With r2SCAN+rVV10, we obtain for KTl₂Cl₃ (Immm) a mean Bader charge (K) of 0.85 e, a mean Bader charge (Tl) of 0.72 e and a mean Bader charge (Cl) of -0.77 e.

Calculations on Hg₂GeSe (Pmn2₁) with r2SCAN+rVV10 yield a mean Bader charge (Hg) of 0.00 e, a mean Bader charge (Ge) of 0.65 e and a mean Bader charge (Se) of -0.66 e.

With r2SCAN, we obtain for Ti₃InC (Cmcm) a mean Bader charge (Ti) of 1.23 e, a mean Bader charge (In) of -1.46 e and a mean Bader charge (C) of -2.24 e.

Calculations on Ba8CuSi16 (Pm) with r2SCAN yield a mean Bader charge (Ba) of 1.33 e, a mean Bader charge (Cu) of -0.53 e and a mean Bader charge (Si) of -0.63 e.

With r2SCAN, we obtain for Ca₄Au₃Al (Pmm2) a mean Bader charge (Ca) of 1.37 e, a mean Bader charge (Au) of -1.72 e and a mean Bader charge (Al) of -0.34 e.

With r2SCAN, we obtain for Ti₂Mn₄Ga₃ (C2/m) a mean Bader charge (Ti) of 1.04 e, a mean Bader charge (Mn) of -0.01 e and a mean Bader charge (Ga) of -0.68 e.

With r2SCAN, we obtain for MgMo₆S₈ (R-3) a mean Bader charge (Mg) of 1.70 e, a mean Bader charge (Mo) of 1.02 e and a mean Bader charge (S) of -0.98 e.

Calculations on Ni₆SnSe₂ (I4mm) with r2SCAN yield a mean Bader charge (Ni) of 0.05 e, a mean Bader charge (Sn) of 0.57 e and a mean Bader charge (Se) of -0.43 e.

With r2SCAN, we obtain for Sc₂CuSi₂ (C2/m) a mean Bader charge (Sc) of 1.50 e, a mean Bader charge (Cu) of -0.62 e and a mean Bader charge (Si) of -1.19 e.

With r2SCAN+rVV10, we obtain for NiTeSe (Cm) a mean Bader charge (Ni) of 0.27 e, a mean Bader charge (Te) of 0.03 e and a mean Bader charge (Se) of -0.30 e.

Calculations on ZrCo₆Ge₆ (P6/mmm) with r2SCAN yield a mean Bader charge (Zr) of 1.59 e, a mean Bader charge (Co) of -0.18 e and a mean Bader charge (Ge) of -0.09 e.

Calculations on YZr₂Cu₉ (R-3m) with r2SCAN yield a mean Bader charge (Y) of 1.73 e, a mean Bader charge (Zr) of 1.26 e and a mean Bader charge (Cu) of -0.47 e.